First-principles data

The (11-20) facet of Al2O3 [R-3, rhombohedral] (4.8 Å thin film) was studied in DFT-PBEsol, where its E_vac − E_CBM equals 3.5 eV. When Al2O3 (phase not stated) is measured, the electron affinity is 1.92 eV.
Within optB88-vdW, the (010) facet of ordered NbAs0.5P0.5 [Imm2, orthorhombic] (3.4 Å thin film) is found to have a valence band maximum below the vacuum level of 5.1 eV.
Within PBE0@PBE, MoWSSe3 [Cm, monoclinic] is found to have a calculated maximum gap around the Fermi energy of 1.946 eV and a calculated electronic gap between occupied and empty levels of 1.946 eV.
Within DFT (LDA), the (10-10) surface of h-MgO [P63/mmc] (18.1 Å film) (remark: doubtful: it includes the strain energy of another functional's geometry) is found to have a specific surface energy of 1.3 J/m². Measurements on MgO (Fm-3m) find a mean surface energy of 1 J/m² (298 K, in vacuum or inert gas).
ZrTi2N3 [P2/m] was studied in DFT-PBEsol, where its mean density of states in a window of roughly ±0.4 eV centred on EF equals 0.403 states/eV per atom.
Within DFT-PBE, a film, in (001) orientation, of MnSe2 (roughly 9 Å in thickness, outermost Se sites occupied by Te) is found to have a work function Φ of 4.4 eV.
Within DFT-r2SCAN, a neutral missing arsenic atom (V(As)) (next to 3 Ga and 1 In) in ordered In0.6Ga0.4As [Cm, monoclinic] (vs. pure elements, 30 atoms/cell) is found to have an E_form of 3.2 eV.
The (11-20) surface of MgCd2S2Se [P3m1] (6.3 Å film) was studied in PBEsol+D3 (remark: doubtful: it includes the strain energy of another functional's geometry), where its specific surface energy equals 0.7 J/m².